First-principles data

r2SCAN+rVV10 run on clean TiN(100) surface, N atom (bonded to O, and to Ti of the surface) of intact adsorbed NO, coverage 0.86 per nm² finished: bond distance R(N–O) = 1.32 Å, d(N–Ti_surf) = 1.82 Å, z coordinate relative to the highest non-hydrogen atom of the slab without adsorbate = 1.8 Å
HISS run on 4H-SiC in #186, Ag atom occupying a Si lattice site, on the hexagonal site of Si, net spin 2 μB at charge +1 and 3 μB at charge 0 (remark: such barriers missed their lab check, and real ones can be far lower) finished: Eb,p (classical, CC diagram, q = 0 before capture) = 0.04 eV, Marcus activation energy for hole capture by the defect in charge state 0 = 0.04 eV
r2SCAN ΔSCF on r2SCAN+rVV10 geometries run on bare Ge(100), with buckled dimers (p(2×2)), surface Ge atom (bonded to 3 Ge, and to Zn of the adsorbate; 0.4 Å below the adsorbate-free surface's top heavy atom) beside reacted ZnEt2 (split into C2H5Zn (on Ge) and C2H5 (on Ge)), coverage 0.78 per nm² (remark: its lab check passed, but had no case like this; a 3p hole stands in for the 3d one; other products may be lower) finished: binding energy Eb of the germanium 3d5/2 level with respect to the vacuum level of the surface without adsorbates (calibrated to one measured line) = 33.44 eV, Ge 3d5/2 relative binding energy (substrate line set to zero) = -0.36 eV, Ge 3d5/2 initial-state shift vs. the substrate line = -0.43 eV, final-state (screening) contribution to the Ge 3d5/2 binding energy shift from the substrate line = 0.07 eV
DFT-r2SCAN run on amorphous InGaZnO4 (cooled at 3 K/ps), O atom (neighbours Zn at 1.92 Å (which has 4 O), Zn at 1.94 Å (4 O), Zn at 2.12 Å (4 O), In at 2.12 Å (5 O)), defect-free, quenched sample 4 (remark: not checked against measurements; a learned potential made the glass) finished: initial-state oxygen 1s core-electron binding energy minus its mean value in the film without defects = 0.33 eV